Computed values

Crystal, Space group, Theory, ΔH_f [eV/atom]
MoPt2Ni, "P4/mmm, #123", GGA-PBEsol, -0.1
RbBr2, "I4/mmm, #139", PET-OMAD-S (machine-learned potential), -1.3
Sc4GeSe2P, "P2/m, #10", HSE, -1.6
Na2PbGeCl6, "R3, #146", HSE, -1.4